At the r²SCAN+rVV10 level, MoO₂I₂ (space group C2/c, No. 15) (4 GPa) shows a minimum optical phonon frequency ω_min at the Γ point (imaginary modes negative) of 46.72 cm^-1.

At the PBEsol level, InGa₃Al₂N₆ (space group P3m1, No. 156) shows a minimum optical phonon frequency ω_min at the Γ point (imaginary modes negative) of 65.48 cm^-1.

At the PBEsol level, Hf₂ZrVN₄ (space group P-6m2, No. 187) shows a minimum optical phonon frequency ω_min at the Γ point (imaginary modes negative) of 83.10 cm^-1, a phonon resistivity ρph perpendicular to c at T = 300 K of 100.8 uOhm cm, a c-axis electron-phonon resistivity at 300 K of 37.73 uOhm cm, a λep of 0.889 and an electron mean free path λ (300 K) of 2.278 nm.

At the PET-OMAD-S (machine-learned potential) level, Ga₄Al₃P₇ (space group R3m, No. 160) shows a minimum optical phonon frequency ω_min at the Γ point (imaginary modes negative) of 44.43 cm^-1, a Tr(κL)/3 at 300 K of 42.01 W/m·K, a lattice thermal conductivity κ⊥ (normal to c) at 300 K of 48.51 W/m·K, a c-axis component of the lattice thermal conductivity tensor at 300 K of 29.00 W/m·K and an average lattice thermal conductivity of the isotopically pure crystal at 300 K of 43.61 W/m·K.